First-principles data

near-interface Al_Si defect on a Si DB site (three N neighbors) in the SiO₂/Si₃N₄ stack, 2.0 Å into the amorphous Si3N4 from interface 1; DFT-r2SCAN (remark: one site in one model; the glass itself may hold the carrier; the same calculation in HSE06 missed its lab check); ε(-1/-3) − E_VBM, a-Si₃N₄: 3.53 eV